Computed values

rev-vdW-DF2//r2SCAN+rVV10 gives the etch step (*O)SiF3 + CF3(g) → *OCF3 + SiF3(g) (CF3• breaking the last Si-O back bond, from the O side; once the site has reacted with 1 HF) on amorphous SiO2 with 4.1 F per nm² (at a site where one Si atom starts bonded to F at 1.56, F at 1.56, F at 1.57, O at 1.60 Å, 1.45 nm² cell) (remark: not checked against measurements; includes a rearrangement after desorption; one patch of a glass that a learned potential made; one site of one small amorphous model; the surface is metastable, as it has a lower form) a desorption energy of the volatile product of -0.24 eV.
DFT-PBEsol predicts that diffusion of the pair of substitutional Mg and a vacancy on Ti sites in bulk C54 TiSi2 (remark: not checked against measurements) has a migration energy of 4.01 eV.
r2SCAN+rVV10 gives zinc blende Zn0.67Mg0.33O with Ca on 8.33% of the cation sites (stress-free, one quasi-random Zn28Mg16Ca4O48 cell) an effective coordination number of Zn of 4.0, an average bond distance of Zn to its bonded neighbors of 1.976 Å, an effective coordination number of Mg of 4.0, an average bond distance of Mg to its bonded neighbors of 1.964 Å, an effective coordination number of Ca of 4.0 and an average bond distance of Ca to its bonded neighbors of 2.192 Å.
DFT-PBEsol predicts that grain-boundary diffusion of Al in the fcc Ir Σ5 (001) twist boundary (remark: the same calculation in r2SCAN missed its lab check) has a segregation energy relative to the most stable site in bulk Ir (negative = favourable) of -0.25 eV.
DFT-r2SCAN gives an NbOI2-type monolayer of TaOClI (Cl and I on alternate bridges, with the metals paired across Cl) (in a form with no polar shift, on its own relaxed lattice) (remark: not checked against measurements; it has no polar well) a ΔE relative to the polar phase of 0.0 meV per 8-atom cell.
DFT-PBEsol predicts that ZrO2:Ti (Pca2₁, Ti on 12.5% of cation sites) (biaxially strained (+2%) (001) film, single Zr28Ti4O64 SQS, coherent polarization reversal by exchange of the polar and nonpolar spacer layers) (remark: not checked against measurements) has a relative energy of the reversed state (initial state = 0, dopants not redistributed) of -3.8 meV per formula unit and a spontaneous polarization P_s (half the switched charge along c) of 36.7 μC/cm2.
r2SCAN+rVV10//rev-vdW-DF2 gives CF3C(O)CC(CF3)O* on Al/Cu-terminated η2-CuAl(001), Miller indices in the b < c < a setting (remark: the same calculation in rev-vdW-DF2 missed its lab check) a formation energy relative to H2O(g), CH4(g), HF(g) and H2(g) of 8.30 eV.
DFT-HSE06 predicts that Ta on Ti's site in rutile TiO2 (space group P42/mnm) (charge 0, spin 1/2, about C2v symmetry, nucleus: Ti with 6 O at 2.00 to 2.03 Å, with the most spin) (remark: hardly checked against measurements for such a metal; the defect's images may have set the spin's place; much of the isotropic part may be the PAW potential's error; the orbital term is left out, and may be large) has an isotropic HFCC of titanium-47 of 28.8 MHz.
DFT-PBEsol gives the band of the O-H stretch of OH bonded to Ga (one mode per cell) at the reacting site before the step O-H* + O-SiH2(NEt2)* → (O)2SiH2* + HNEt2 (earlier: SiH2(NEt2)2 binds at O-H and loses NEt2 as HNEt2) on amorphous InGaZnO4 with 6.9 OH/nm² (A_cell = 1.2 nm²) (remark: not checked against measurements; one small patch, and a learned potential made the glass) a surface-normal component of the infrared intensity per cell of 2.5 km/mol.
DFT-HSE06 predicts that an As dangling bond (backed by one Al, one Ga and one In) with added O near the interface of Al2O3 on As-terminated In0.5Ga0.5As(001) (0.8 Å into the In0.5Ga0.5As from interface 2, the lower As-terminated (001) face of In0.5Ga0.5As against Al2O3) (remark: one site in one model; the site was built around H, so may be tight; a lower structure may be missing; the passivant also bonds to other atoms; not checked against measurements) has a binding energy of O relative to a free O atom (positive if bound), charge state -1 before and after binding of 5.88 eV and a binding energy relative to an isolated O atom with the Fermi level at the conduction band minimum of In0.5Ga0.5As (positive = bound) of 5.88 eV.
DFT-HSE06 predicts that substitutional Cl on the C site in 3C-SiC (space group F-43m) (spin-polarized, total moment 0 μB at charge state +3 and 1 μB at charge state +2) (remark: such values missed their lab check) has an E_rel (q = +3, from the q = +2 geometry) of 0.13 eV, a HR factor, q = +3, starting at the q = +2 geometry of 1.4, an effective vibrational quantum ħΩ at charge +3 along the generalized coordinate Q between charge states +3 and +2 of 71 meV, an E_rel (q = +2, from the q = +3 geometry) of 0.13 eV, a HR factor, q = +2, starting at the q = +3 geometry of 1.4 and an effective vibrational quantum ħΩ at charge +2 along the generalized coordinate Q between charge states +3 and +2 of 69 meV.
DFT-PBEsol predicts that CoFe (space group Pm-3m) (under [111] uniaxial tensile stress) has a total magnetization per 2-atom cell under 0% tensile strain of 4.46 μ_B, a total magnetization per 2-atom cell under 1% tensile strain of 4.47 μ_B, a total magnetization per 2-atom cell under 2.5% tensile strain of 4.48 μ_B, a total magnetization per 2-atom cell under 5% tensile strain of 4.5 μ_B, a total magnetization per 2-atom cell under 7.5% tensile strain of 4.52 μ_B and a total magnetization per 2-atom cell under 10% tensile strain of 4.54 μ_B.
LAK on r2SCAN geometries gives a Zn atom (bonded to 4 O; 2.76 Å from the defect) at interstitial H (charge +1; as a hydroxyl; nearest metals Ga at 2.5 Å, Ga at 2.5 Å, Zn at 2.6 Å, In at 2.7 Å and In at 2.7 Å) in amorphous In-Ga-Zn-O (In:Ga:Zn = 2:1:2) (remark: such values missed their lab check; a learned potential made the glass; includes a lasting rearrangement of the glass) a ⁶⁷Zn quadrupolar coupling constant C_Q of 14.0 MHz.
r2SCAN on HSE06 geometries predicts that the Hf–Ca complex (Hf_{Y}–Ca_{Y}) in bixbyite Y2O3 (charge +1, spin 1/2, on the Y site with 6 O at a mean 2.28 Å and the Y site with 6 O at a mean 2.28 Å, about C1 symmetry, nucleus: O with 4 Y at 2.26 to 2.35 Å, 2.83 Å from the atom with the most spin) has a ¹⁷O NQCC of -1.91 MHz and a Voronoi atomic spin population ρ of 0.092 electrons.
DFT-r2SCAN gives substitutional Nb on the Sc site in ordered Sc0.125Al0.875N (space group Cm) (ordered phase of the alloy) a nearest-neighbor Nb-N distance (charge state 0) of 2.05 Å, a Nb dopant offset from the lattice site at q = 0 of 0.22 Å, a nearest-neighbor Nb-N distance (charge state -1) of 2.07 Å and a Nb dopant offset from the lattice site at q = -1 of 0.25 Å.
optB88-vdW on rev-vdW-DF2 geometries predicts that an ordered monolayer of the carboxylic acid C12H22O2 (R-COOH → RCOO* + ½ H2, R = undec-10-enyl) on bare Pt(111) (4.28 molecules per nm², 2 per cell) (remark: this kind of calculation missed its lab check; such changes were mostly too negative; noisy by about 0.05 eV) has an overlayer-induced change in work function ΔW of -1.65 eV.
PBEsol on r2SCAN geometries gives substitutional Au on the Ru site in RuTi (space group Pm-3m) (chemical potentials bounded by the elemental phases or spontaneous vacancy formation, competing compounds not considered) (remark: not checked against measurements) a solution energy of Au under Ru-rich conditions, relative to bulk Au of 1.44 eV and a solution energy of Au under Ti-rich conditions, relative to bulk Au of -0.07 eV.
ωB97M-V/SMD//B3LYP-D4 predicts that the aqueous Si–Ge oxidation reaction between H2O2 and the SiH2(GeH3)–GeH3 molecular cluster model of SiGe (6 additional explicit water molecules, 1 M etchant, stepwise oxidation) (remark: this method missed its lab check; ωB97M-V's barriers for Ge and SiGe are far above those from measured etch rates) has a gas-phase electronic contribution to the activation free energy at 25 °C of 72.7 kJ/mol, a continuum solvation contribution to the Gibbs energy of activation at 25 °C of 3.6 kJ/mol, a zero-point vibrational energy (ZPVE) contribution to the Gibbs energy of activation at 25 °C of -4.0 kJ/mol, a ΔH_therm contribution to ΔG‡(25 °C) of 0.1 kJ/mol and an entropy correction (-TΔS) to the Gibbs activation energy at 25 °C of 52.4 kJ/mol.
r2SCAN+rVV10 on rev-vdW-DF2 geometries gives an ordered monolayer of the phosphonic acid C11H25O3P (R-PO(OH)2 → RPO3H* + ½ H2, R = undecyl) on bare Al(111) (3.63 molecules per nm², 1 per cell) (remark: this kind of calculation missed its lab check; such changes were mostly too negative; a thicker slab binds a little more weakly) an overlayer-induced change in work function ΔW of -1.66 eV.
LAK on r2SCAN geometries gives an O atom (bonded to 3 In; to 4 In without the defect; 3.25 Å from the defect) at interstitial H (charge +1; as a hydroxyl; nearest metals In at 2.5 Å, In at 2.6 Å, In at 2.7 Å, In at 2.8 Å and In at 3.0 Å) in amorphous In2O3 (a-In2O3) (remark: such values missed their lab check; a learned potential made the glass) an oxygen-17 quadrupolar coupling C_Q of 2.53 MHz.
HSE06 on r2SCAN geometries gives an O atom (neighbours Ga at 1.81 Å (which has 4 O), Zn at 1.90 Å (4 O), Zn at 1.93 Å (4 O); 3.19 Å from the defect) at an O vacancy holding one H (charge 0; as H on metal; the missing O was bonded to 2 Ga and 1 Zn; nearest metals Ga at 1.7 Å, Ga at 2.0 Å, Zn at 2.1 Å, Zn at 2.5 Å and Zn at 3.4 Å) in amorphous Ga-Zn oxide (Ga:Zn = 1:2) (remark: a learned potential made the glass; this form is never the stable one in HSE06) a s-projected atomic spin population (PAW sphere) of 0.008 electrons and an α minus β p-electron population in the atom's PAW sphere of 0.044 electrons.
HSE06 ΔSCF on r2SCAN+rVV10 geometries predicts that a surface Si atom (bonded to 3 Si, and to C of the adsorbate; level with the adsorbate-free surface's top heavy atom) beside the adsorbed product of the step Si-H* + CoCp2 → Si-C5H5* + CoH(C5H5) on hydrogen-passivated Si(100)-2×1 surface with a single H on every dimer atom (0.85 nm⁻² coverage) (remark: the product may have lower forms) has a Si 2p3/2 binding energy (referenced to the vacuum level of the adsorbate-free surface, calibrated to one measured line) of 104.31 eV and a silicon 2p3/2 core-electron binding energy shift (ΔCEBE) from the same level in the substrate of 0.40 eV.
r2SCAN+rVV10 on rescaled r2SCAN geometries predicts that an O interstitial in Nb2N (space group P-31m) (lowest-energy site, O coordinated by 6 Nb and 2 N, O from H2O with H2 as by-product) (remark: not checked against measurements) has a solution energy E_sol excluding zero-point energy of -0.36 eV and an E_sol incl. r2SCAN ZPE of -0.58 eV.
HSE06 ΔSCF on r2SCAN geometries gives N on B's site next to O on N's site in h-BN (space group P63/mmc) (at the measured lattice, charge +1, atom: B with 1 O at 1.38 Å and 2 N at 1.43 to 1.46 Å, 1.4 Å from the defect) (remark: such values missed their lab check, which had only other elements) a B 1s XPS chemical shift relative to the defect-free host of 1.66 eV.
HSE06-D3(BJ)//r2SCAN+rVV10 predicts that the reaction TiCl4 → TiCl3* + Cl* (dissociative adsorption) on bare GaN(10-10) (lateral cell size 0.99 nm²) (remark: r2SCAN+rVV10 missed its lab check on barriers; a higher saddle may lie on the way; other bonds change too; the saddle covers only a later part of the step; the saddle covers only part of the step) has an E_a (reverse) of 0.29 eV.
ωB97M-V/SMD//B3LYP-D4 predicts that the aqueous Si(GeH3)(OH)2-GeH3 + F⁻ reaction (Si–Ge cleavage, SiGe cluster model) (6 additional explicit water molecules, 1 M etchant, associative mechanism) (remark: this method missed its lab check; ωB97M-V's barriers for Ge and SiGe are far above those from measured etch rates) has a gas-phase electronic contribution to the activation free energy at 25 °C of -124.8 kJ/mol, a continuum solvation contribution to the Gibbs energy of activation at 25 °C of 83.9 kJ/mol, a zero-point vibrational energy (ZPVE) contribution to the Gibbs energy of activation at 25 °C of 11.1 kJ/mol, a ΔH_therm contribution to ΔG‡(25 °C) of -1.9 kJ/mol and an entropy correction (-TΔS) to the Gibbs activation energy at 25 °C of 60.5 kJ/mol.
r2SCAN ΔSCF on r2SCAN+rVV10 geometries gives a C atom (in C2H5S; bonded to 3 H and C) of reacted EtSH (split into C2H5S (on Al) and H (on O)) on bare amorphous Al2O3 (coverage 0.90 per nm²) (remark: not checked against measurements; one small patch, and a learned potential made the glass; other products may be lower) a C 1s core-electron binding energy shift (ΔCEBE) from C bonded to 3 H and C in an isolated EtSH molecule of -1.13 eV, an initial-state part of the C 1s shift (relative to C bonded to 3 H and C in gaseous EtSH) of -0.22 eV and a final-state (screening) part of the C 1s shift (relative to C bonded to 3 H and C in gaseous EtSH) of -0.91 eV.
B2GP-PLYP-D3(BJ)//ωB97X-D3(BJ) gives the gas-phase ion-pair formation e⁻ + YCl3(PMe3) → YCl2(PMe3)⁺ + Cl⁻ + e⁻ (remark: not checked against measurements) a thermodynamic threshold energy at 0 K of 7.49 eV.
r2SCAN+rVV10 gives a free-standing (001) slab of monoclinic (P21/c) ZrO2 with 6 cation layers (2×1 cell, bare, 1 Ge_Zr per 54 Å² cell, dopants in the second cation layer) (remark: this method missed its lab check; the doped film is only metastable with the dopants in the middle) a ΔE_seg(Ge) relative to the middle of the film, < 0 if favorable of -0.259 eV per Ge.
DFT-r2SCAN predicts that the recoil ejection of HfF from the surface of fluorine-modified reconstructed m-HfO2(001), with O replaced by 2 F (2.8 per 100 Å²) (HfF with its bridging ligands kicked collectively along the outward normal, 4 Hf–O + 1 Hf–F + 1 F–Hf bonds to the surface, Hf depth 1.21 Å below the top atom, cell area 1.06 nm², 0 K) has a mean d_Hf-O to the surface prior to the kick of 2.11 Å, a Hf–F bond length to the surface before the recoil of 2.13 Å, a F–Hf bond length to the surface before the recoil of 2.19 Å, a Hf-F interatomic distance within the group, before the kick of 2.03 Å, a net Bader charge on the group before the kick of 1.91 e and a Bader effective charge of the struck hafnium atom before momentum transfer of 2.64 e.
PBE0-D3(BJ)/SMD//B3LYP-D4 predicts that the aqueous oxidation of the Si-H bond of SiH(NH2)2-H (a cluster model of hydrogen-rich nitride or polysilazane) by peracetic acid (3 additional explicit water molecules, 1 M etchant, stepwise oxidation) (remark: this method missed its lab check; the change with temperature is unreliable; probably overstates the barrier, as another protonated group would leave first) has a log10(k_Eyring/s⁻¹) per bond at 80 °C with 1 mol/L etchant of 6.6.
PBEsol ΔSCF on r2SCAN+rVV10 geometries gives an O atom (bonded to H and C; donating an H bond to O) of intact adsorbed tBuCOOH on hydroxyl-covered monoclinic ZrO2(-111) with a bridging OH density of 4.5 × 10¹⁴ cm⁻² (0.75 nm⁻² coverage) (remark: not checked against measurements; at best metastable, as a reacted form is lower) a core-level O 1s binding-energy shift (relative to O bonded to H and C in gaseous tBuCOOH) of -1.73 eV.